Calculated properties

When In<sub>4</sub>Ga<sub>2</sub>Sb<sub>5</sub>P (C2) is calculated with DFT (LDA) (remark: doubtful: it includes the strain energy of another functional's geometry), the excess enthalpy over a mechanical mixture of C2/m In<sub>2</sub>GaSb<sub>3</sub> and C2/m In<sub>2</sub>GaP<sub>3</sub> is 4.606 meV per atom.
When In4Ga2SbP5 (C2/m) is calculated with PET-OMat-S (machine-learned potential) (remark: doubtful), the excess enthalpy over a mechanical mixture of C2/m In<sub>2</sub>GaSb<sub>3</sub> and C2/m In<sub>2</sub>GaP<sub>3</sub> is 11.25 meV per atom.